Calculated properties

VN(110)–Ag(111) interface
functional: r2SCAN+rVV10
work of separation W_sep: 2.04 J m⁻²
work of adhesion (limited to the metal's work of cohesion): 2.04 J m⁻²
Young's contact angle: 49 degrees
interface distance d_int: 2.24 angstrom

P42/mmc PtS(101)/P21 HfZrO4(001) [ferroelectric hafnia (100)]
functional: r2SCAN+rVV10
work of separation W_sep: 0.98 J m⁻²
minimum distance across the interface d_min: 2.14 angstrom
interface dipole Δ: 0.43 eV

2L-Ta2Te
functional: r2SCAN+rVV10
remark: this method failed a lab check: work of separation
ideal work of separation: 0.526 J m⁻²

corundum-type Ga2O3(01−12)–Ag(001) interface
functional: r2SCAN+rVV10
remark: this method failed a lab check: a work of adhesion's change between two substrates
work of separation W_sep: 1.03 J m⁻²
work of adhesion (limited to the metal's work of cohesion): 1.03 J m⁻²
Young's contact angle: 102 degrees

Pnma Co2Si(100) on R-3c Ni3C(11-23)
functional: r2SCAN+rVV10
work of separation W_sep: 4.35 J m⁻²
minimum distance across the interface d_min: 1.84 angstrom
Φ(Co2Si) − Φ(Ni3C): -1.31 eV

Pmc21 AlInN2(010) [wurtzite (10-10)]/P42/mnm GeO2(110)
functional: r2SCAN+rVV10
work of separation W_sep: 0.88 J m⁻²
minimum distance across the interface d_min: 2.13 angstrom
interface dipole Δ: -1.47 eV

KBr(110)–Ba(110) interface
functional: r2SCAN+rVV10
remark: this method failed a lab check: a work of adhesion's change between two substrates
work of separation W_sep: 0.36 J m⁻²
work of adhesion (limited to the metal's work of cohesion): 0.36 J m⁻²
Young's contact angle: 96 degrees

Pm-3m TbZn(110)/Fd-3m La2Zr2O7(110)
functional: r2SCAN+rVV10
remark: this method failed a lab check: work of separation
work of separation W_sep: 1.07 J m⁻²

Pm-3m YPt3(111) on Fm-3m SrCl2(111)
functional: r2SCAN+rVV10
remark: this method failed a lab check: work of separation
work of separation W_sep: 0.56 J m⁻²

P63/mmc Cr2AlC(0001)/Fm-3m PbSe(111)
functional: r2SCAN+rVV10
remark: this method failed a lab check: work of separation
work of separation W_sep: 2.52 J m⁻²

Pm-3n Mo3Si(100)/I4/mmm Ba2ZrS4(001)
functional: r2SCAN+rVV10
remark: this method failed a lab check: work of separation
work of separation W_sep: 1.75 J m⁻²

Ga(010) on NaF(001) (rock salt structure)
functional: r2SCAN+rVV10
remark: this method failed a lab check: a work of adhesion's change between two substrates
work of separation W_sep: 0.22 J m⁻²
work of adhesion (limited to the metal's work of cohesion): 0.22 J m⁻²
Young's contact angle: 147 degrees

Pnma NiGe(101)/P42/mnm MnO2(110)
functional: r2SCAN+rVV10
remark: this method failed a lab check: work of separation
work of separation W_sep: 2.11 J m⁻²

P4/mmm PdHg(111) on I4/mcm Mo5Si3(100)
functional: r2SCAN+rVV10
work of separation W_sep: 3.37 J m⁻²
minimum distance across the interface d_min: 2.35 angstrom
Φ(PdHg) − Φ(Mo5Si3): 0.20 eV

Fm-3m Cs2TeBr6(100)/P-4m2 AlGaAs2(001) [zincblende (100)]
functional: r2SCAN+rVV10
work of separation W_sep: 0.25 J m⁻²
minimum distance across the interface d_min: 2.63 angstrom
interface dipole Δ: -1.46 eV

2L-NiBr2
functional: r2SCAN+rVV10
ideal work of separation: 0.22 J m⁻²
ks: 10.5 GPa/nm
vdW gap between facing atomic planes: 3.297 angstrom

R-3m Bi4Se3(0001) on Pmc21 AlGaN2(100) [wurtzite (11-20)]
functional: r2SCAN+rVV10
remark: this method failed a lab check: work of separation
work of separation W_sep: 0.55 J m⁻²

P6/mmm TaB2(0001)/Fddd RuGa2(001)
functional: r2SCAN+rVV10
remark: this method failed a lab check: work of separation
work of separation W_sep: 4.64 J m⁻²

I4/m Nb4N5(001)/Fm-3m NbN(100)
functional: r2SCAN+rVV10
work of separation W_sep: 3.42 J m⁻²
minimum distance across the interface d_min: 2.17 angstrom
Φ(Nb4N5) − Φ(NbN): 0.23 eV

P63/mmc Ta2GaC(0001)/Pna21 MgGeN2(010)
functional: r2SCAN+rVV10
remark: this method failed a lab check: work of separation
work of separation W_sep: 3.34 J m⁻²

Cmcm ZrSi2(010) on Amm2 BaTiO3(100)
functional: r2SCAN+rVV10
remark: this method failed a lab check: work of separation
work of separation W_sep: 2.34 J m⁻²

P63/mmc Ti2AlC(0001)/I41/a SrZnF4(101)
functional: r2SCAN+rVV10
remark: this method failed a lab check: work of separation
work of separation W_sep: 2.61 J m⁻²

Ga-terminated Ti2GaC(0001)–Ti(0001) interface
functional: r2SCAN+rVV10
remark: this method failed its lab check
work of separation W_sep: 3.94 J m⁻²
work of adhesion (limited to the metal's work of cohesion): 3.94 J m⁻²

Pnnm FeP2(001) on C2/c SnNb2O6(100)
functional: r2SCAN+rVV10
work of separation W_sep: 1.00 J m⁻²
minimum distance across the interface d_min: 1.70 angstrom
interface dipole Δ: 1.13 eV

P63/mmc WSe2(0001) on I-42m Ag2ZnSnS4(001)
functional: r2SCAN+rVV10
work of separation W_sep: 0.40 J m⁻²
minimum distance across the interface d_min: 2.72 angstrom
interface dipole Δ: -0.50 eV

Fm-3m Ba2MgWO6(100)/Pnnm RuAs2(010)
functional: r2SCAN+rVV10
work of separation W_sep: 0.90 J m⁻²
minimum distance across the interface d_min: 2.30 angstrom
interface dipole Δ: -2.16 eV

I4/mmm NbPd3(112)/P63mc AlN(11-20)
functional: r2SCAN+rVV10
remark: this method failed a lab check: work of separation
work of separation W_sep: 2.93 J m⁻²

R-3m KNdTe2(0001)/P-6m2 InSe(0001)
functional: r2SCAN+rVV10
work of separation W_sep: 0.20 J m⁻²
minimum distance across the interface d_min: 3.18 angstrom
interface dipole Δ: -1.80 eV

Fm-3m VH2(111) on P63/mcm Y5Si3(0001)
functional: r2SCAN+rVV10
work of separation W_sep: 1.61 J m⁻²
minimum distance across the interface d_min: 2.24 angstrom
Φ(VH2) − Φ(Y5Si3): 2.14 eV

CdF2(110)–Rh(111) interface
functional: r2SCAN+rVV10
remark: this method failed a lab check: a work of adhesion's change between two substrates
work of separation W_sep: 1.19 J m⁻²
work of adhesion (limited to the metal's work of cohesion): 1.19 J m⁻²
Young's contact angle: 124 degrees

R-3c Zr3O(0001)/Fddd TiSi2(010)
functional: r2SCAN+rVV10
work of separation W_sep: 3.65 J m⁻²
minimum distance across the interface d_min: 2.59 angstrom
Φ(Zr3O) − Φ(TiSi2): 0.04 eV

P-6m2 WC(10-10)/Fm-3m LaP(100)
functional: r2SCAN+rVV10
remark: this method failed a lab check: work of separation
work of separation W_sep: 2.04 J m⁻²